Computed values

the aqueous half-reaction [VOF(OH)(H2O)3] + H⁺ + e⁻ ⇌ [VF(OH)2(H2O)3] was studied in PBE0-D3(BJ)/SMD//B3LYP-D4 with 12 explicit outer waters (remark: the method's mean absolute error on like measurements is 0.19 V; a structure keeps a stray imaginary mode), where its standard reduction potential vs. SHE equals 0.57 V.